compound  space group  theory  result
Hf<sub>2</sub>PdCu  P4/mmm  LAK  near-Fermi-level density of states (DOS, window half-width ≈ 0.2 eV) 0.838 states/eV per atom; ⟨v<sub>F</sub>⟩ 3.578 10⁵ m/s
MnAuGa  P6<sub>3</sub>/mmc  MS-PBEl  near-Fermi-level density of states (DOS, window half-width ≈ 0.2 eV) 0.480 states/eV per atom; spin polarization near the Fermi level -47.17 %; largest on-site spin moment 3.795 μB